Calculated properties

Q: What does hybrid DFT (HSE06) give for BaMgGa3 (100) (space group I-4m2, tetragonal) (9.0 Å film)?
A: The calculated band gap is 0.00 eV.

Q: What does hybrid DFT (HSE06) give for SrRh2 (10-10) (space group P63/mmc, hexagonal) (4.7 Å film)?
A: The calculated band gap is 0.00 eV.
Experiment gives bulk SrRh2 (C15, Fd-3m) a band gap of 0 eV (a metal, no gap).

Task: estimate the HISS+SOC result for Ba4SiGe (11-20) (space group R-3m, rhombohedral) (13.9 Å film).
Answer: calculated band gap 0.15 eV

Task: estimate the HSE12s+SOC result for V2MoPd (space group P4/mmm, tetragonal).
Answer: calculated band gap 0.00 eV

Task: estimate the DD-r²SCANH result for Sr5N2SeS (space group Cm, monoclinic).
Answer: calculated band gap 1.97 eV

Q: What does DFT (LDA) give for KNaHg2Br6 (11-20) (space group R-3, rhombohedral) (3.6 Å film)?
A: The calculated band gap is 3.05 eV.

Task: estimate the DFT (r2SCAN) result for AuAg6Zn2 (space group C2/m, monoclinic).
Answer: calculated band gap 0.00 eV

Q: What does DFT (r2SCAN) give for La3Bi2Te (space group Immm, orthorhombic)?
A: The calculated band gap is 0.00 eV.